Calculated properties

Sc2N (P63mc), (11-20) surface, 8.0 Å film by HSE -> work function 3.1 eV